Computed values

Compound	Symmetry	Case	Theory	Remark	Energy relative to the P3m1 order with 25% unlike pairs [meV/atom]
In<sub>4</sub>Te<sub>2</sub>SeS	P3m1	P3m1 order with 12% unlike pairs	PBE+D4	doubtful: it includes the strain energy of another functional's geometry	-0.893
InGaN2	P3m1	P3m1 order with 38% unlike pairs	PBEsol+D3(BJ)	doubtful: it includes the strain energy of another functional's geometry	0.140
ordered Mg<sub>0.5</sub>Zn<sub>0.5</sub>O	P3m1	P3m1 order with 50% unlike pairs	DFT-PBEsol	-	-4.380
ordered Sn<sub>0.5</sub>Si<sub>0.5</sub>C	P3m1	P3m1 order with 38% unlike pairs	r²SCAN+rVV10	doubtful: it includes the strain energy of another functional's geometry	-9.314
TaSiC2	P3m1	P3m1 order with 38% unlike pairs	DFT-PBEsol	doubtful: it includes the strain energy of another functional's geometry	50.68